Computed values

## TiO (P-62m)
PBEsol+DMFT results
calculated band gap Eg: 0.00 eV

## sodium potassium niobate (Pmma, orthorhombic), (2+2) SL
evGW@r2SCAN results
remark: doubtful: differences from other cells or methods may come from unequal k-meshes, smearings or other settings
calculated band gap Eg: 3.19 eV

## BaSrAu2Si2 (P-6m2, hexagonal), (4+4) SL
DFT-HSE06 results
calculated band gap Eg: 0.00 eV

## KInS2 (C2)
M08-HX results
calculated band gap Eg: 4.73 eV

## Ag2Sb2TeSe (Pmc21, orthorhombic), (1+1) SL
DFT-r2SCAN results
calculated band gap Eg: 0.00 eV

## MgZnPd6Cu4 (P-3m1), 2 + 2 superlattice
MS-B86bl results
calculated band gap Eg: 0.00 eV

## In4SbAs2P (Pm), 2 + 2 superlattice
DFT-PBEsol results
calculated band gap Eg: 0.00 eV

## Sr3MgSe2S2 (P4mm, tetragonal), (2+2) SL
DFT-HSE06 results
calculated band gap Eg: 3.04 eV

## VCoGe2 (P4/nmm, tetragonal)
DFT-HSE06 results
calculated band gap Eg: 0.00 eV

## LaAuIn3 (I4mm, tetragonal)
DFT-HSE06 results
calculated band gap Eg: 0.00 eV

## NbB2 (R-3m)
PBEsol+DMFT results
calculated band gap Eg: 0.00 eV
experimental value: NbB2 (AlB2 type, P6/mmm): band gap = 0 eV (a metal, no gap)

## TiAl2 (Cmmm, orthorhombic)
optB88-vdW results
calculated band gap Eg: 0.00 eV